Computed values

Formula  System  Method  Remark  Result
organosilicate glass (SiCOH) with CH3/Si = 2/3 (Si₂₇C₁₈O₄₅H₅₄ model)  one Ne atom  PBE0-D3(BJ) on r2SCAN+rVV10 geometries  not checked against measurements; the glass is a bond-switching model; in some cells a lower path may be missing, or the top is approximate, as no saddle converged  median permeation barrier over 5 cells (highest point on the lowest-barrier path through the glass, relative to the free gas) 0.07 eV; median diffusion activation energy ED (5 cells, maximum along the most favourable pathway through the glass, measured from the most stable site) 0.16 eV
amorphous SiO2 of ordinary density, built by bond switching  one NH3 molecule, at one cell's bottleneck, in a ring of 7 Si and 7 O atoms, centred 2.33 Å from the nearest atom of the undisturbed glass, closest contact H to O 1.99 Å  r2SCAN+rVV10  not checked against measurements; the glass is a bond-switching model  energy barrier for permeation from the gas phase to the highest saddle point on the most favourable path through the glass 0.48 eV; diffusion barrier (highest point on the lowest-barrier path through the glass, relative to the lowest-energy site) 1.32 eV; zero-point energy (ZPE) correction to the energy barrier for permeation 0.12 eV
hydrogenated amorphous silicon carbide (a-SiC:H, 42 at.% H, Si₄₀C₄₄H₆₀ cell)  one N2 molecule  PBE0-D3(BJ) on r2SCAN+rVV10 geometries  not checked against measurements; the glass is a bond-switching model; in some cells the top is approximate, as no saddle converged  median permeation barrier over 5 cells (highest point on the lowest-barrier path through the glass, relative to the free gas) 1.88 eV; median diffusion activation energy ED (5 cells, maximum along the most favourable pathway through the glass, measured from the most stable site) 1.73 eV
vitreous Si₄O₅N₂  one Ne atom, diffusion bottleneck of a single cell, in an Si7N3O4 ring, centered 2.2 Å from the closest atom of the guest-free glass, closest contact d(Ne–O) = 2.40 Å  r2SCAN on r2SCAN+rVV10 geometries  not checked against measurements; a learned potential made the glass  energy barrier for permeation from the gas phase to the highest saddle point on the most favourable path through the glass 0.41 eV; diffusion barrier (highest point on the lowest-barrier path through the glass, relative to the lowest-energy site) 0.46 eV
P-doped amorphous SiO2 (PSG) with eight Si atoms for every P atom (simulation cell Si₃₂P₄O₇₄)  one Kr atom, at the bottleneck of one simulation cell, centered 2.84 Å from the nearest atom of the unperturbed glass, shortest guest–host contact Kr···O 3.00 Å  r2SCAN on r2SCAN+rVV10 geometries  not checked against measurements; the glass is a bond-switching model; bonds of the glass change; the gas only turns or shifts at the saddle; counted from a lower form of the glass  energy barrier for permeation from the gas phase to the highest saddle point on the most favourable path through the glass 1.76 eV; diffusion barrier (highest point on the lowest-barrier path through the glass, relative to the lowest-energy site) 1.72 eV